DFT results

Calculations on Co5Ni2Ru3 (space group Cm, No. 8) with DFT-PBEsol yield an electronic DOS in a window of about ±0.4 eV centered on the Fermi energy of 1.286 states/eV per atom, a spin polarization P close to the Fermi level of -13.24 % and a maximum local spin moment of 1.539 μB.

With WC, we obtain for In3Mg2S8V (space group R-3m, No. 166) an electronic DOS in a window of about ±0.4 eV centered on the Fermi energy of 0.270 states/eV per atom, a spin polarization P close to the Fermi level of 99.36 % and a maximum local spin moment of 1.875 μB.

Calculations on IrTa (space group Pmma, No. 51) with DFT-r2SCAN yield an electronic DOS in a window of about ±0.4 eV centered on the Fermi energy of 0.733 states/eV per atom.

With DFT-r2SCAN, we obtain for a Cr substitutional on Fe (site 1 of 2) in CuFe3Pt4 (space group P4/mmm, No. 123) (with 8.33% chromium) an electronic DOS in a window of about ±0.4 eV centered on the Fermi energy of 0.619 states/eV per atom, a spin polarization P close to the Fermi level of -38.62 %, a total magnetization of the cell of 43.87 μB and a maximum local spin moment of 3.364 μB.

With DFT-r2SCAN, we obtain for a neutral Ir-on-W antisite in W2IrCo (space group P4/mmm) (32-atom cell) an electronic DOS in a window of about ±0.4 eV centered on the Fermi energy of 0.532 states/eV per atom.

Calculations on neutral Ga on the Zn site (next to 2 Ga and 1 Zn) in Ba3Ga2Zn4 (space group C2/m, No. 12) (periodic cell with 27 atoms) with DFT-HSE06 yield an electronic DOS in a window of about ±0.4 eV centered on the Fermi energy of 0.704 states/eV per atom.

Calculations on ordered Hf0.75Zr0.25Ru (space group Pmmm, No. 47) with rev-vdW-DF2 yield an electronic DOS in a window of about ±0.4 eV centered on the Fermi energy of 0.322 states/eV per atom.

With PBEsol+SOC, we obtain for a Nb substitutional on U (10-fold site) in Al2Si3U3 (space group I4cm, No. 108) (1/12 substitution) an electronic DOS in a window of about ±0.4 eV centered on the Fermi energy of 1.637 states/eV per atom and a maximum absolute local orbital moment of 1.346 μB.